gaseous FeCpEt(CO)2⁻ (doublet, anion of: dicarbonyl(cyclopentadienyl)(ethyl)iron) was studied in PBE0-D3(BJ)//ωB97X-D3(BJ), where its electronic energy of the quartet relative to the doublet equals 0.21 eV.